Nb$_{2}$Ru$_{2}$CN (Pm), at the lattice parameters of Mo$_{2}$Ru$_{2}$CN
functional: PBEsol
bulk resistivity at room temperature: 50.8 μΩ-cm

Ir$_{2}$CuAl (P4/mmm)
functional: PBEsol
bulk resistivity at room temperature: 17.8 μΩ-cm

Au2Zn (Cmc21)
functional: r2SCAN
bulk resistivity at room temperature: 10.7 μΩ-cm

IrPtCuGa (F-43m)
functional: PBEsol
bulk resistivity at room temperature: 5.1 μΩ-cm